Within r2SCAN+rVV10, CeNiBi (space group P63/mmc) is found to have an energy of formation of -0.61 eV per atom.